First-principles data

Crystal, Symmetry, Method, Formation energy [eV/atom]
orthorhombic Sr2CdBiSb, Cmc2_1, HSE, -0.91